{"compound": "vacuum-separated ZrO₂ (100) slab containing 7 cation planes and constructed from the non-centrosymmetric orthorhombic structure (space group Pca2_1)", "system": "polar axis [001], no adsorbates", "method": "r2SCAN+rVV10", "remark": "not checked against measurements; the k-mesh can miss a band edge", "ionisation energy I (mean of top and bottom faces) [eV]": 7.58, "E_ea averaged over the two sides [eV]": 3.56, "computed E_gap (counting any surface states) [eV]": 4.01}
{"compound": "freestanding (010)-oriented monoclinic HfO₂ (P21/c) thin film with a thickness of 6 cation layers", "system": "+1.5% in-plane biaxial strain, unpassivated", "method": "one-shot HSE06 on r2SCAN+rVV10 orbitals and geometries", "remark": "this method missed its lab check; the k-mesh can miss a band edge", "IP (bulk VBM, average of both sides) [eV]": 8.94}